Calculated properties

Task: estimate the DFT-PBE result for HfIrAu [P6_3/mmc].
Answer: formation energy from the elements -0.57 eV atom⁻¹

Task: estimate the DFT-r2SCAN result for Tl2ZnBr4 [P4_2/nnm].
Answer: high-frequency dielectric constant ε_∞ (r2SCAN) 4.42

Q: What does HSE06+D3 give for KCuF4 [I4/mcm]?
A: The mean atomic volume is 15.3 A^3/atom.

Q: What does DFT-HSE06 give for Li3TaS4 [Pmn2_1]?
A: The calculated band gap E_g is 2.41 eV.